DFT results

At the r2SCAN+rVV10 level, MgInGaTe₄ in #160 shows a crystal density of 5.27 g cm⁻³, an energy relative to competing phases of 26 meV per atom and a cohesive energy E_c of 3.07 eV per atom.

At the r2SCAN+U level, Na3FeOCl4 in P21/m shows a formation enthalpy of -1.80 eV per atom.

At the PBEsol, at 300 K with vibrations level, KTbO₂ in #166 shows a V(300 K) from PBEsol including phonons of 16.21 Å^3/atom.

At the r2SCAN+rVV10 level, K₂Pb₂Te₃ in #199 shows a net magnetic moment μ of 0.00 μB per atom.

At the r2SCAN+rVV10 level, NaIn₄Br₅ in #51 shows a crystal density of 4.81 g cm⁻³, an energy relative to competing phases of 17 meV per atom and a cohesive energy E_c of 2.85 eV per atom.

At the r2SCAN+rVV10 level, MnO₂ in #59 shows a net magnetic moment μ of 0.00 μB per atom.

According to r2SCAN+rVV10, Fe2BrF5 in P4/nbm has a net magnetic moment μ of 0.00 μB per atom.

At the PBEsol+DMFT at 600 K with a fixed double counting, paramagnetic level, RaTi₂As₂O in #123 shows a DMFT-calculated electronic gap of the paramagnet of 0.0 eV, a DMFT mass renormalization of 1.4, a DMFT electronic specific heat coefficient per formula unit of 10.4 mJ/(mol K²), a largest DMFT instantaneous on-site magnetic moment (z component) of 1.51 μB and a largest dynamically screened local magnetic moment along a single axis in the paramagnetic phase (DMFT) of 0.3 μB.